Computed values

a-InGaZnO4 (cooling rate 3 K/ps), O atom (bonded to 2 In and 1 Ga at 1.93 to 2.21 Å), quenched sample no. 2, free of defects by r2SCAN meta-GGA (remark: such values missed their lab check; a learned potential made the glass) → ¹⁷O quadrupole coupling C_Q (eQV_zz/h) 4.73 MHz, quadrupolar asymmetry parameter ηQ 0.64